an O vacancy near the interface between amorphous SiO₂ and monolayer MoS₂, SiO₂ on top (6.5 Å into the amorphous SiO2 from interface 2, at a site bonded to 2 Si) was studied in HSE06+D3(BJ) (remark: one site in one model; shallow levels aren't counted), where its stable charge across the gap of monolayer MoS2 equals 0.00 e.